| compound | symmetry | system | theory | remark | result | experiment |
|---|---|---|---|---|---|---|
| hexagonal K4Na2SbBi | P-6m2 | - | PBEsol | - | density 2.947 g/cm³; mean nearest-neighbor separation 3.426 Å; lattice parameter a 5.624 Å; c lattice constant 10.97 Å; average Sb-site bond length (11 nearest neighbors) 3.569 Å | - |
| tetragonal NaK2GeOF5 | I4mm | - | HSE06 | - | density 3.311 g/cm³; mean nearest-neighbor separation 2.078 Å; lattice parameter a 5.825 Å; c lattice constant 8.419 Å; Ge-site bond distance averaged over the first neighbor shell 1.703 Å | - |
| monoclinic In4STe5 | C2/m | - | PBEsol | - | density 6.566 g/cm³; mean nearest-neighbor separation 2.872 Å; lattice parameter a 17.97 Å; unit-cell edge length b 4.137 Å; c lattice constant 8.078 Å; lattice angle β of the conventional cell 107.9 deg | - |
| rhombohedral RuCr3Ta2 | R-3m | - | r2SCAN | - | density 12.21 g/cm³; mean nearest-neighbor separation 2.573 Å; lattice parameter a 4.832 Å; c lattice constant 12.49 Å; average Ru-site bond length (6 nearest neighbors) 2.506 Å | - |
| Sc2Zn5Pb | Amm2 | - | r2SCAN | - | density 7.162 g/cm³; mean nearest-neighbor separation 2.690 Å; lattice parameter a 4.231 Å; unit-cell edge length b 5.774 Å; c lattice constant 11.85 Å; average Pb-site bond length (12 nearest neighbors) 3.047 Å | - |
| ZrSiC2 | P63mc | - | PBEsol | - | density 4.531 g/cm³; mean nearest-neighbor separation 1.971 Å; lattice parameter a 3.286 Å; c lattice constant 11.23 Å; average Zr-site bond length (4 nearest neighbors) 2.143 Å | - |
| tetragonal Co4Pt4Fe | I4/mmm | - | PBEsol | - | density 15.53 g/cm³; mean nearest-neighbor separation 2.526 Å; lattice parameter a 7.835 Å; c lattice constant 3.734 Å; average Co-site bond length (12 nearest neighbors) 2.605 Å | - |
| tetragonal MoZr3C4 | I4/mmm | - | r2SCAN | - | density 7.071 g/cm³; mean nearest-neighbor separation 2.300 Å; lattice parameter a 4.609 Å; c lattice constant 9.234 Å; average Zr-site bond length (6 nearest neighbors) 2.308 Å | - |
| tetragonal AuNaRb2H6 | I4/mmm | - | PBEsol | - | density 3.951 g/cm³; mean nearest-neighbor separation 2.036 Å; lattice parameter a 5.740 Å; c lattice constant 10.13 Å; average Na-site bond length (2 nearest neighbors) 2.125 Å | - |
| Ta5Al6 | Cmmm | - | r2SCAN | - | density 9.816 g/cm³; mean nearest-neighbor separation 2.649 Å; lattice parameter a 4.427 Å; unit-cell edge length b 28.52 Å; c lattice constant 2.858 Å; Al-site bond distance averaged over the first neighbor shell 2.586 Å | - |
| Fe | Fm-3m | - | PBEsol | - | density 9.368 g/cm³; mean nearest-neighbor separation 2.410 Å; lattice parameter a 3.408 Å; average Fe-site bond length (12 nearest neighbors) 2.410 Å | a = 3.59 Å (fcc, metastable fcc phase); Fe (bcc, Im-3m): density = 7.874 g/cm³ (293 K) |
| cubic AlFeRu2 | Fm-3m | +1.6% biaxial strain parallel to (110) | PBEsol | not the ground state | density 9.035 g/cm³; mean nearest-neighbor separation 2.548 Å; minimum distance from Al to its nearest neighbors 2.552 Å; longest Al–X distance (X = first-shell neighbor) 2.592 Å; (110) out-of-plane strain -1.084 % | - |
| fcc Ar | Fm-3m | - | HSE06+D3 | - | density 1.559 g/cm³ | density = 1.77 g/cm³ (solid, solid) |
| tetragonal Al7CaSr2 | P-4m2 | - | PBEsol | - | density 2.785 g/cm³; mean nearest-neighbor separation 2.846 Å; lattice parameter a 4.516 Å; c lattice constant 11.82 Å; average Ca-site bond length (4 nearest neighbors) 2.895 Å | - |
| monoclinic Zn2AgCu3Si2Se8 | C2 | - | HSE06 | - | density 5.224 g/cm³; mean nearest-neighbor separation 2.363 Å; lattice parameter a 7.876 Å; unit-cell edge length b 11.44 Å; c lattice constant 7.884 Å; lattice angle β of the conventional cell 89.99 deg | - |
| monoclinic PtIrRu4W2 | C2 | C2 atomic arrangement | r2SCAN | - | density 16.90 g/cm³; mean nearest-neighbor separation 2.676 Å; lattice parameter a 10.34 Å; unit-cell edge length b 9.444 Å; c lattice constant 7.038 Å; lattice angle β of the conventional cell 96.27 deg | - |
| monoclinic Mg2HgCd2S4Se | C2 | C2 atomic arrangement with 56% mixed pairs | r2SCAN | - | density 5.598 g/cm³; mean nearest-neighbor separation 2.623 Å; lattice parameter a 6.642 Å; unit-cell edge length b 19.40 Å; c lattice constant 6.615 Å; lattice angle β of the conventional cell 108.5 deg | - |
| purple plague (AuAl2) | Fm-3m | -2% uniaxial strain along [110] | r2SCAN | - | density 7.742 g/cm³; mean nearest-neighbor separation 2.590 Å; minimum distance from Al to its nearest neighbors 2.590 Å; longest Al–X distance (X = first-shell neighbor) 2.601 Å; mean ε_trans 0.719 % | unstrained AuAl2 (C1, Fm-3m): density = 7.5 g/cm³ |
| trigonal Bi2Se3 | P31c | - | r2SCAN | - | density 7.056 g/cm³; mean nearest-neighbor separation 2.703 Å; lattice parameter a 9.763 Å; c lattice constant 7.468 Å; average Se-site bond length (3 nearest neighbors) 2.886 Å | Bi2Se3 (hexagonal, R-3m): density = 7.5 g/cm³ (298 K) |
| cubic GaCoFeV | F-43m | [001] axis strained uniaxially by +1.6% | PBEsol | - | density 8.592 g/cm³; mean nearest-neighbor separation 2.454 Å; minimum distance from V to its nearest neighbors 2.454 Å; longest V–X distance (X = first-shell neighbor) 2.454 Å; mean ε_trans -0.711 % | - |
| cubic Cu5La | F-43m | - | r2SCAN | - | density 8.327 g/cm³; mean nearest-neighbor separation 2.637 Å; lattice parameter a 7.142 Å; Cu-site bond distance averaged over the first neighbor shell 2.711 Å | - |
| orthorhombic VCaF5 | Immm | - | r2SCAN | not the ground state | density 2.957 g/cm³; mean nearest-neighbor separation 1.965 Å; lattice parameter a 3.877 Å; unit-cell edge length b 6.570 Å; c lattice constant 8.203 Å; average V-site bond length (6 nearest neighbors) 1.932 Å | - |
| monoclinic Nb6Al2MgC3 | Cm | Cm atomic arrangement with 33% mixed pairs | r2SCAN | - | density 6.201 g/cm³; mean nearest-neighbor separation 2.364 Å; lattice parameter a 5.390 Å; unit-cell edge length b 9.333 Å; c lattice constant 14.41 Å; lattice angle β of the conventional cell 97.14 deg | - |
| hexagonal ZrTe | P6_3mc | - | r2SCAN | - | density 6.312 g/cm³; mean nearest-neighbor separation 2.858 Å; lattice parameter a 3.748 Å; c lattice constant 9.466 Å; shortest distance between zirconium and a neighbouring atom 2.858 Å | - |